Computed values

AgCuHgSiS4 (space group I-4), F incorporated on the S sublattice, at the chemical potential limit most favorable to the defect
functional: r2SCAN with HSE06 band edges
formation energy with Fermi level at valence band top (charge +1): 0.09 eV
formation energy with Fermi level at valence band top (charge 0): 1.44 eV
formation energy with Fermi level at valence band top (charge -1): 2.42 eV

MgCdO2 (space group R-3m), Al on Mg's site, in the growth that favours it most
functional: r2SCAN with HSE06 band edges
formation energy with Fermi level at valence band top (charge +1): -2.04 eV
formation energy with Fermi level at valence band top (charge 0): 0.87 eV